Computed values

With r²SCAN, we obtain for an O vacancy near the interface of amorphous HfO2 on amorphous InGaZn4O7 (0.2 Å into the amorphous HfO2 from interface 1) (remark: one site in one model; one charge is only metastable; the defect moves or rebonds away from this site; a lower structure may be missing; the same calculation in HSE06 missed its lab check) an E(+2/0) − EV, with EV of amorphous InGaZn4O7 of 3.62 eV.
With RPBE ΔSCF on r2SCAN+rVV10 geometries, we obtain for an O atom (bonded to C, and to Ir of the surface) of intact adsorbed COS on bare Ir(111) (coverage 0.98 per nm²) (remark: its lab check passed, but had no case like this; at best metastable, as a reacted form is lower) an EB(O 1s) (EF = 0, calibrated to one experimental line) of 531.38 eV.
Calculations on gaseous Ru(CO)(N2)⁻ (doublet, anion of: carbonyl(dinitrogen)ruthenium) with ωB97X-D3(BJ) yield a zero-point vibrational energy (ZPVE) of 0.401 eV, a lowest harmonic vibrational wavenumber of 19 cm-1 and a harmonic wavenumber of the highest-frequency mode of 2293 cm-1.
With r²SCAN, we obtain for substitutional S on the As site at the Ga-core undissociated 60° dislocation in cubic GaAs (space group F-43m) (Burgers vector 1/2⟨110⟩, line along ⟨110⟩, glide plane (111), core structure: glide set, with a 5/7 ring and a single period, one defect per 16.0 Å of line) a nearest-neighbour distance of S in the bulk, charge state +1 of 2.49 Å and a Löwdin charge of S in the bulk, charge state +1 of -0.10 e.
Calculations on the reaction O(surface) + 2 HCl(g) → 2 Cl(surface) + H2O(g) on initially bare amorphous Al2O3, after replacing 5.4 O per nm² by 2 Cl each (1.11 nm² cell) with HSE06//r2SCAN+rVV10 (remark: not checked against measurements; a rebuilt layer, which a real surface needn't reach; one patch of a glass that a learned potential made) yield a coverage-averaged reaction energy, 0 → this coverage of -0.59 eV and an interval-averaged reaction energy (coverage from 2.7/nm² to the current coverage) of 0.16 eV.
Calculations on a Mo atom (bonded to 5 Cl, and to Al of the surface) of intact adsorbed MoCl5 on bare RuAl(110) (coverage 1.00 per nm²) with r2SCAN ΔSCF on r2SCAN+rVV10 geometries (remark: not checked against measurements; at best metastable, as a reacted form is lower; about the mean of a spin-split line; less sure for a transition metal in a compound) yield an initial-state part of the Mo 3d5/2 shift (relative to Mo bonded to 6 C in gaseous hexacarbonylmolybdenum, after adding the adsorbate-free surface's work function) of 1.54 eV.
Calculations on Si(OEt)4 adsorbed on Ge(100)-(2×1), with one Cl on each dimer atom (intact molecule, surface coverage 0.78 nm^-2) with r2SCAN+rVV10 yield a d_min(O_ads···Cl_surf), nonbonded of 3.04 Å.
With LAK, we obtain for SrAu2Ga2 (space group P4/nmm) (r2SCAN structure) a mean Fermi velocity vF of 7.73 ×10⁵ m/s.
With ωB97M-V/SMD//B3LYP-D4, we obtain for the aqueous cleavage of the Si-Si bond of SiH(OH)-SiH2 in the ring SiH(OH)(SiH2)3 (a cluster model of amorphous silicon) by OH⁻ (3 further explicit waters, etchant at 1 mol/L, associative path) (remark: this method missed its lab check) a Gibbs energy change ΔG for forming the prereaction complex from the separated reactants at 25 °C of -17.5 kJ mol⁻¹, a first transition-state free energy referenced to the reactants at infinite separation (silicon–oxygen bond formation, 25 °C) of 30.1 kJ mol⁻¹, a Gibbs free energy at 25 °C of adduct intermediate Int1 referenced to the infinitely separated reactants of -9.1 kJ mol⁻¹, a Gibbs free energy ΔG at 25 °C of the second transition state, in which the Si–Si bond breaks, referenced to infinitely separated reactants of -7.5 kJ mol⁻¹, a ΔG(IM2) relative to isolated reactants (bond cleaved, new group on central atom, T = 25 °C) of -63.8 kJ mol⁻¹ and a Gibbs free energy change at 25 °C from the separated reactants to the third transition state (2 H transfers) of -42.2 kJ mol⁻¹.
With B2GP-PLYP-D3(BJ)//ωB97X-D3(BJ), we obtain for the gas-phase dissociation MnMe(CO) → Mn(CO) + CH3 (remark: not checked against measurements; spin-contaminated; a structure keeps a stray imaginary mode; a ligand is only loosely held, with no true bond) a bond strength (BDE, 0 K) of 1.70 eV.
With optB88-vdW//rev-vdW-DF2, we obtain for the reaction SiH3SiH2* → SiH3* + SiH2* on Ru(10-15) (remark: the same calculation in rev-vdW-DF2 missed its lab check; an adsorbate has partly split; a lower path, on which other bonds change too, may exist) a reaction barrier measured from the adsorbed reactant of 0.28 eV.
With transition-state theory with Eckart tunneling on ωB97M-V//ωB97X-D3(BJ), we obtain for WO2Cl2 + Si2H6 → W(SiH3O)2Cl2 (addition, gas phase) (remark: not checked against measurements; spin-contaminated; needs a change of spin, so may be far slower; may be far slower at low pressure; a path in another spin may be far faster; strong spin-orbit coupling is left out) a log10(k∞/k_coll) at 100 °C on the singlet surface of -33.7, a log10(k∞/k_coll) at 200 °C on the singlet surface of -27.8, a log10(k∞/k_coll) at 300 °C on the singlet surface of -23.9 and a log10(k∞/k_coll) at 400 °C on the singlet surface of -21.1.
Calculations on an O atom (bonded to 2 In and 1 Ga; to 2 In, 1 Ga and 1 Zn without the defect; 2.59 Å from the defect) at an O vacancy holding one H (charge -1; as H on metal; the missing O was bonded to 1 In, 2 Ga and 1 Zn; nearest metals Zn at 1.8 Å, Ga at 2.2 Å, Ga at 2.4 Å, In at 2.5 Å and Ga at 2.9 Å) in amorphous InGaZnO4 with r²SCAN (remark: not checked against measurements; a learned potential made the glass; it may ionize in a larger cell; metals trap two of the electrons, and in HSE06 such forms are almost never as stable as charge +1; includes a lasting rearrangement of the glass; without the cell's charged background, about 0.2 eV higher per unit of positive charge; with the core hole its sign may differ) yield an initial-state O 1s binding energy relative to the average for oxygen in the defect-free film of 0.07 eV and a defect-induced initial-state shift in the O 1s binding energy of the same atom of 0.27 eV.
Calculations on interstitial H near the interface of HfO2 on In-terminated InP(001) (0.1 Å into the amorphous HfO2 from interface 2, the lower cation-terminated (001) face of InP against HfO2, bonded to 1 O at charge +1, bonded to 1 O at charge -1, Fermi level at the VBM of InP, against H2 molecules) with HSE06 (remark: one site in one model; the H stays a proton, with its electrons on the stack's own atoms; not checked against measurements) yield a ΔEf, charge state 0 of 0.28 eV.
With LDA, we obtain for polar orthorhombic (Pca21) ZrO2 with Ca on 3.12% of the cation sites and compensating vacancies on 1.56% of the O sites (stress-free, one quasi-random Zr31CaO63 cell) (remark: not checked against measurements) an a lattice parameter of 5.214 Å, a b-axis length of 5.020 Å and a lattice parameter c of 5.051 Å.
With LAK, we obtain for L21 GaHfNi2 (r²SCAN geometry) an areal ballistic conductance for transport normal to the (001) plane of 0.624 ×10¹⁵ S/m², an areal ballistic conductance for transport normal to the (110) plane of 0.693 ×10¹⁵ S/m² and an areal ballistic conductance for transport normal to the (111) plane of 0.738 ×10¹⁵ S/m².